At the PBEsol level, the band of the bend of SiH bonded to three O (mixed with the motion of the slab's own bonds; 16 modes per cell) on α-cristobalite SiO2(101) with 4.9 Si-H per nm² (cell area 1.6 nm²) (remark: such values missed their lab check in r2SCAN+rVV10) shows a harmonic wavenumber (intensity-weighted mean) of 810 cm-1.
According to PBEsol, the band of the bend of GeH bonded to Ge and two Si (2 modes per cell) at the reacting site after the step SnH4(g) → SnH3* + H* (at the two atoms of one dimer (bare Ge and bare Ge)) on otherwise H-covered Si(001)-2×1 (2.4 nm² cell) (remark: the product may have lower forms) has a harmonic wavenumber (intensity-weighted mean) of 541 cm-1.